We ran MACE-MPA-0 (machine-learned potential) on La2BCl (R-3m) and found that its elastic constant C44 is 29.37 GPa, its Poisson's ratio (Hill average) is 0.261, its longitudinal speed of sound in a polycrystal is 3.938 km/s, its transverse speed of sound in a polycrystal is 2.240 km/s and its elastic Debye temperature is 250.7 K.

We ran DFT-PBEsol on orthorhombic MoCo₅RhGa (Pmmm, orthorhombic) and found that its formation energy is -0.1 eV per atom.

When tetragonal Gd₂AsO₂ (I4/mmm, tetragonal) is calculated with DFT-PBEsol, the magnetic moment is 2.8 μB per atom.

When Ir7Rh (Fm-3m) is calculated with DFT-PBEsol (remark: without LO-TO splitting), the highest zone-center phonon is 222 cm⁻¹.

When triclinic InTe (indium monotelluride) (P1̄, triclinic) is calculated with rVV10, the highest zone-centre vibration of the computed cell is 172.8 cm⁻¹.

We ran GLLB-SC on hexagonal ZnMoN₂ (P6₃/mmc, hexagonal) and found that its hole mass (harmonic mean over directions) is 0.759 m_e.

We ran hybrid DFT (HSE06) on tetragonal HfPtCu₂ (P4/mmm, tetragonal) and found that its bulk modulus is 151 GPa.

We ran DFT-PBEsol on orthorhombic GaAlNSb (Pmn2₁, orthorhombic) and found that its density is 5.391 g/cm³, its mean distance to the nearest neighbour is 2.110 Å, its lattice constant a is 3.104 Å, its lattice constant b is 8.604 Å, its lattice constant c is 5.362 Å and its mean distance from the Sb site to its 4 nearest neighbours is 2.845 Å.

We ran hybrid DFT (HSE06) on monoclinic AgInTe₂O₈ (C2/m, monoclinic) (biaxially strained by +1.5% in the (001) plane) and found that its lowest optical phonon at the zone centre (negative if imaginary) is 34.14 cm⁻¹.

We ran DFT (LDA) on trigonal CoNiW₂As₄ (P3̄m1, trigonal) and found that its formation energy is -0.2 eV per atom.

When trigonal Ba₂Zn₂O₂SeTe (P3m1, trigonal) is calculated with DFT (r2SCAN), the lowest optical phonon at the zone centre (negative if imaginary) is 42.45 cm⁻¹, the mean electronic relative permittivity is 5.252 and the long-wavelength refractive index (mean over directions) is 2.292.

We ran PET-OMAD-S (machine-learned potential) on tetragonal TiMoPd (P4/nmm, tetragonal) and found that its lowest optical phonon at the zone centre (negative if imaginary) is 99.54 cm⁻¹.